[RPBE at r²SCAN's lattice] HfO2 in Pca21, Ta-for-Hf substitution adjacent to H at an interstitial site, q = -3, point group C1: d(H–Ta) at the defect = 1.787 Å